First-principles data

| Crystal | Space group | Case | Method | Remark | CQ(⁶⁹Ga) [MHz] | ∫(ρ↑ − ρ↓) dV over the atom's Voronoi cell [electrons] |
|---|---|---|---|---|---|---|
| wurtzite GaN | P63mc | B on Ga's site next to interstitial N, charge +1, spin 1, about Cs symmetry, nucleus: Ga with 4 N at 1.96 to 2.03 Å, 3.37 Å from the atom with the most spin | DD-PBE0 on HSE06 geometries | - | -9.63 | 0.003 |
| beta-gallia | - | complex formed by interstitial O and interstitial O, charge -1, spin 1/2, about Ci symmetry, nucleus: Ga with 6 O at 1.93 to 2.13 Å, 2.6 Å from the atom with the most spin, mean of 2 alike | r²SCAN on HSE06 geometries | this charge is never the stable one | 14.2 | -0.002 |